Computed values

crystal  case  method  remark  result
Sr-site-substituted SrTiO$_{3}$ in the perovskite structure (4 Ca per 8 f.u.)  one quasi-random cell, (001) film at -2% biaxial strain, space group P42mc  DFT (PBEsol)  not checked against measurements; for one orientation of the dopants  ½(σ$_{11}$ + σ$_{22}$) in the film plane (positive when tensile) -3.2 GPa
Sr-site-substituted SrTiO$_{3}$ in the perovskite structure (4 Ca per 8 f.u.)  one quasi-random cell, (001) film clamped to the lattice of LaNiO3, space group Pm  r2SCAN+rVV10  not checked against measurements; for one orientation of the dopants  ½(σ$_{11}$ + σ$_{22}$) in the film plane (positive when tensile) -4.5 GPa; biaxial misfit strain (+ tensile, − compressive) -1.60 %